PET-MAD-S 1.6 (machine-learned potential) predicts that WRh2 (space group I41/amd, tetragonal) has a compression modulus of 261 GPa.
vdW-DF gives the (110) surface plane of CaLaInGa (space group F-43m, cubic) (5.3 Å thick film) (remark: doubtful: it includes the strain energy of another functional's geometry) a surface energy γ of 0.77 J/m2.